Formula, Theory, Remark, Thermochemical onset at 0 K [eV]
dissociation of an isolated HfCl₂(NH₂)₂ molecule into HfCl(NH₂)₂ and Cl⁻ upon capture of a free electron, B2GP-PLYP-D3(BJ)//ωB97X-D3(BJ), not checked against measurements, 1.90
"dissociative electron ionisation of an isolated ZrH₂F molecule giving neutral ZrHF, H⁺ and 2 outgoing electrons", r²SCAN-D4//ωB97X-D3(BJ), not checked against measurements, 16.65
the gas-phase dissociative electron attachment e⁻ + ScCl2(NCO) → ScCl(NCO)⁻ + Cl, CCSD(T)//ωB97X-D3(BJ), not checked against measurements; spin-contaminated, 3.63
reaction CClBr(g) + e⁻ → CBr⁺(g) + Cl⁻(g) + e⁻, PBE0-D3(BJ)//ωB97X-D3(BJ), not checked against measurements, 8.82